one adsorbed Zr atom on an Cu(100) substrate by r²SCAN+rVV10 -> distance to the nearest Cu atom (at the easiest hop's saddle) 2.40 Å, height above the clean surface's outermost atom (at the easiest hop's saddle) 1.78 Å, Bader charge (at the easiest hop's saddle) 1.07 e, magnitude of its Hirshfeld spin moment (at the easiest hop's saddle) 1.14 μB